{"formula": "OH- and H-passivated Ge(100)-2×1 (one of each per dimer, OH lining one side of the row and H the other)", "case": "C atom (in C6H18N3Zr; bonded to 3 H and N; one of 6 alike) of the adsorbed product of the step O-H* + Zr(NMe2)4 → O-Zr(NMe2)3* + HNMe2, adsorbate coverage of 0.78 per nm²", "xc": "HSE06 ΔSCF on r²SCAN+rVV10 geometries", "remark": "its lab check passed, but had no case like this; the product may have lower forms", "core-level C 1s binding energy (from the vacuum level of the adsorbate-free surface, calibrated to one measured line) [eV]": 290.38}
{"formula": "a-SiO2 carrying 2.1 trimethylsilyloxy groups and 2.1 OH per square nanometre", "case": "C atom (in C6H10; bonded to 2 C, and to Si of the surface) of reacted 3-hexyne (turned into C7H13 (with CH3 from the slab, on Si)), adsorbate coverage of 0.69 per nm²", "xc": "PBEsol ΔSCF on r²SCAN+rVV10 geometries", "remark": "its lab check passed, but had no case like this; one small patch, and a learned potential made the glass; the surface is metastable, as it has a lower form; other products may be lower", "core-level C 1s binding energy (from the vacuum level of the adsorbate-free surface, calibrated to one measured line) [eV]": 288.43}
{"formula": "am-HfO2 with a surface F concentration of 6.7 at./nm²", "case": "C atom (bonded to 3 H and Si; one of 3 alike) of intact adsorbed SiMe3Cl, adsorbate coverage of 0.84 per nm²", "xc": "r²SCAN ΔSCF on r²SCAN+rVV10 geometries", "remark": "its lab check passed, but had no case like this; one small patch, and a learned potential made the glass; the surface is metastable, as it has a lower form", "core-level C 1s binding energy (from the vacuum level of the adsorbate-free surface, calibrated to one measured line) [eV]": 290.46}
{"formula": "Ru(0001), with a quarter layer of O in hcp hollows (2×2)", "case": "C atom (bonded to 2 H, N and C; one of 2 alike) of intact adsorbed SiH3(NEt2), coverage 0.99 per nm²", "xc": "r²SCAN ΔSCF on r²SCAN+rVV10 geometries", "remark": "its lab check passed, but had no case like this; at best metastable, as a reacted form is lower; the hole is probably overscreened in this small cell", "core-level C 1s binding energy (from the Fermi level, calibrated to one measured line) [eV]": 285.63}
{"formula": "(0001)-oriented β-Si3N4 with surface concentrations of 6.0 × 10¹⁴ OH/cm² and 6.0 × 10¹⁴ NH/cm²", "case": "C atom (in C12H33N4Zr; bonded to 2 H, N and C; C-N 1.45 Å, C-C 1.52 Å; one of 3 alike) of reacted Zr(NEtMe)4 (turned into C12H33N4Zr (with H from the slab, on O)), adsorbate coverage of 0.67 per nm²", "xc": "r²SCAN ΔSCF on r²SCAN+rVV10 geometries", "remark": "its lab check passed, but had no case like this; the surface is metastable, as it has a lower form; other products may be lower", "core-level C 1s binding energy (from the vacuum level of the adsorbate-free surface, calibrated to one measured line) [eV]": 290.61}